Calculated properties

When YIrSn (space group Pnma) (r2SCAN cell and atomic positions, with c > a > b) is calculated with HSE06 hybrid DFT, the resistivity–mean free path product for transport along a, constant-λ approximation is 13.1 ×10⁻¹⁶ Ω m², the ρ₀λ product along b (constant mean free path approximation) is 16.8 ×10⁻¹⁶ Ω m², the ρ₀λ product along c (constant mean free path approximation) is 32.3 ×10⁻¹⁶ Ω m² and the ρ×λ figure of merit (constant mean free path, from the isotropic average of the conductivity tensor) is 18.0 ×10⁻¹⁶ Ω m².
When Hf3As2 (space group Pnma) (r2SCAN-relaxed structure, b < c < a) is calculated with r2SCAN meta-GGA, the resistivity–mean free path product for transport along a, constant-λ approximation is 33.9 ×10⁻¹⁶ Ω m², the ρ₀λ product along b (constant mean free path approximation) is 37.2 ×10⁻¹⁶ Ω m², the ρ₀λ product along c (constant mean free path approximation) is 28.3 ×10⁻¹⁶ Ω m² and the ρ×λ figure of merit (constant mean free path, from the isotropic average of the conductivity tensor) is 32.7 ×10⁻¹⁶ Ω m².
When tetragonal YC2 is calculated with RPBE (remark: not checked against measurements), the resistivity–mean free path product for transport along a, constant-λ approximation is 12.7 ×10⁻¹⁶ Ω m², the ρ₀λ product along c (constant mean free path approximation) is 8.26 ×10⁻¹⁶ Ω m² and the (ρ₀λ)_avg, average over transport directions, constant mean free path is 10.8 ×10⁻¹⁶ Ω m².
We ran HSE06 hybrid DFT on LaOs4B4 (space group P42/n) (r2SCAN structure) and found that its resistivity–mean free path product for transport along a, constant-λ approximation is 22.5 ×10⁻¹⁶ Ω m², its ρ₀λ product along c (constant mean free path approximation) is 17.9 ×10⁻¹⁶ Ω m² and its ρ×λ figure of merit (constant mean free path, from the isotropic average of the conductivity tensor) is 20.7 ×10⁻¹⁶ Ω m².
We ran HSE06 hybrid DFT on TiOsP (space group P-62m) (at the r2SCAN equilibrium geometry) and found that its resistivity–mean free path product for transport along a, constant-λ approximation is 25.8 ×10⁻¹⁶ Ω m², its ρ₀λ product along c (constant mean free path approximation) is 12.3 ×10⁻¹⁶ Ω m² and its ρ×λ figure of merit (constant mean free path, from the isotropic average of the conductivity tensor) is 18.9 ×10⁻¹⁶ Ω m².
We ran r2SCAN meta-GGA on Pd5HgP (space group P4/mmm) (at the r2SCAN equilibrium geometry) and found that its resistivity–mean free path product for transport along a, constant-λ approximation is 14.5 ×10⁻¹⁶ Ω m², its ρ₀λ product along c (constant mean free path approximation) is 12.9 ×10⁻¹⁶ Ω m² and its ρ×λ figure of merit (constant mean free path, from the isotropic average of the conductivity tensor) is 13.9 ×10⁻¹⁶ Ω m².
We ran LAK on HfNiSi (space group Pnma) (r2SCAN cell and atomic positions, with c > a > b) and found that its resistivity–mean free path product for transport along a, constant-λ approximation is 153 ×10⁻¹⁶ Ω m², its ρ₀λ product along b (constant mean free path approximation) is 97.5 ×10⁻¹⁶ Ω m², its ρ₀λ product along c (constant mean free path approximation) is 135 ×10⁻¹⁶ Ω m² and its ρ×λ figure of merit (constant mean free path, from the isotropic average of the conductivity tensor) is 124 ×10⁻¹⁶ Ω m².
When Y3Ru (space group Pnma) (r2SCAN-relaxed structure, c < a < b) is calculated with HSE06 hybrid DFT, the resistivity–mean free path product for transport along a, constant-λ approximation is 50.1 ×10⁻¹⁶ Ω m², the ρ₀λ product along b (constant mean free path approximation) is 31.1 ×10⁻¹⁶ Ω m², the ρ₀λ product along c (constant mean free path approximation) is 33.8 ×10⁻¹⁶ Ω m² and the ρ×λ figure of merit (constant mean free path, from the isotropic average of the conductivity tensor) is 36.7 ×10⁻¹⁶ Ω m².